ordered ReSe0.75Te1.25 in Pm, no. 6 by rev-vdW-DF2 → mean density of states in a window of roughly ±0.4 eV centred on E_F 0.324 states/eV per atom
Co1 Ni4 Si10 in I4/mmm, no. 139, uniaxial strain ∥ [100]: -3% by r²SCAN → mean density of states in a window of roughly ±0.4 eV centred on E_F 0.203 states/eV per atom
Hf2 O8 Si1 W1 in P2, no. 3 by MS2 → mean density of states in a window of roughly ±0.4 eV centred on E_F 0.415 states/eV per atom
Si3 Ti1 V4 in I4/mcm, no. 140, (001) biaxial strain, ε = +1.5% by LDA (remark: doubtful: the average over energy may be far from the value at the Fermi level itself, and can even change the other way) → mean density of states in a window of roughly ±0.4 eV centred on E_F 0.852 states/eV per atom
Cl6 Pb1 Sn1 in Pmma, no. 51 by LDA (remark: doubtful) → mean density of states in a window of roughly ±0.4 eV centred on E_F 0.552 states/eV per atom
MnFe2Pt4Ni5 in Pmm2, -1% biaxial strain in the (100) plane by LDA → mean density of states in a window of roughly ±0.4 eV centred on E_F 1.026 states/eV per atom, spin polarisation near the Fermi level -23.08 %, largest atomic spin magnetic moment 3.043 Bohr magnetons, total energy per atom referenced to zero strain 2.218 meV atom⁻¹, average in-plane normal stress (+ tensile, − compressive) -3.080 GPa
Nb1 Ni9 Zn2 in P4/mmm, no. 123 by PBE (remark: doubtful) → mean density of states in a window of roughly ±0.4 eV centred on E_F 0.831 states/eV per atom, spin polarisation near the Fermi level -29.65 %
Rh3Se8 in R-3 by PW91 → mean density of states in a window of roughly ±0.4 eV centred on E_F 0.287 states/eV per atom
Cd1 Ni2 O4 in Fd-3m, no. 227, spin-polarized, FM by r²SCAN → mean density of states in a window of roughly ±0.4 eV centred on E_F 0.435 states/eV per atom, spin polarisation near the Fermi level 99.94 %, largest atomic spin magnetic moment 0.956 Bohr magnetons
Mo2SiGe3 in Pm, +1% biaxial strain in the (001) plane by r²SCAN → mean density of states in a window of roughly ±0.4 eV centred on E_F 0.114 states/eV per atom, total energy per atom referenced to zero strain 3.312 meV atom⁻¹, average in-plane normal stress (+ tensile, − compressive) 3.563 GPa
Co1 Hf1 Ni1 Si2 in Cccm, no. 66 by AM05 → mean density of states in a window of roughly ±0.4 eV centred on E_F 0.593 states/eV per atom
C1 N1 Ti1 W1 in P3, no. 143 by PW91 → mean density of states in a window of roughly ±0.4 eV centred on E_F 0.356 states/eV per atom
Nb1 O8 W3 in Cmmm, no. 65, +4.5% strain along [001], no Poisson relaxation by PBEsol (remark: doubtful: the cells may differ in a second way, such as a distortion that only some of them made, so their differences needn't come from the stated change) → mean density of states in a window of roughly ±0.4 eV centred on E_F 0.413 states/eV per atom, total energy per atom referenced to zero strain 55.90 meV atom⁻¹, longitudinal stress in uniaxial tension (+) or compression (−) 18.26 GPa
ordered W0.75Mo0.25Te2 in Pm, no. 6, (001) biaxial strain, ε = +2% by PBE+D3(BJ) → mean density of states in a window of roughly ±0.4 eV centred on E_F 0.334 states/eV per atom, total energy per atom referenced to zero strain 9.292 meV atom⁻¹, average in-plane normal stress (+ tensile, − compressive) 3.127 GPa
ordered Al1.5Ga1.5N2Sb in Amm2, no. 38 by PBE+D3(BJ) (remark: doubtful) → mean density of states in a window of roughly ±0.4 eV centred on E_F 0.262 states/eV per atom
La3TiAl2O9 in Cmmm by LDA → mean density of states in a window of roughly ±0.4 eV centred on E_F 0.307 states/eV per atom, spin polarisation near the Fermi level 19.80 %, largest atomic spin magnetic moment 0.502 Bohr magnetons
Co1 Ni2 Ru1 Si8 in P2/m, no. 10, ε_biax = -3% in the (001) plane, all other strains zero by LDA → mean density of states in a window of roughly ±0.4 eV centred on E_F 0.228 states/eV per atom, average in-plane normal stress (+ tensile, − compressive) -14.99 GPa
Mo3 Ru1 Si8 in Cmmm, no. 65, lattice fixed to that of RuCo3Si8 by PBEsol → mean density of states in a window of roughly ±0.4 eV centred on E_F 0.556 states/eV per atom
Co4 Ni1 Si10 in R-3m, no. 166, ε_biax = +2.4% in the (10-10) plane, all other strains zero by LDA → mean density of states in a window of roughly ±0.4 eV centred on E_F 0.297 states/eV per atom, average in-plane normal stress (+ tensile, − compressive) 9.766 GPa
rutile MoO2 by PBE → mean density of states in a window of roughly ±0.4 eV centred on E_F 0.371 states/eV per atom
ordered TaW1.5Mo0.5C3 in Cm, no. 8 by PBE → mean density of states in a window of roughly ±0.4 eV centred on E_F 0.425 states/eV per atom
C1 Cr2 Hf1 N2 in P-3m1, no. 164, P = 2 GPa by PBE (remark: doubtful) → mean density of states in a window of roughly ±0.4 eV centred on E_F 0.623 states/eV per atom
Nb2CN in Cmmm, +0.75% shear strain between [010] and [001] by PBE → mean density of states in a window of roughly ±0.4 eV centred on E_F 0.398 states/eV per atom
Zr12MnCoTe4 in P-62m, +3% biaxial strain in the (0001) plane, other dimensions held by PBE → mean density of states in a window of roughly ±0.4 eV centred on E_F 0.804 states/eV per atom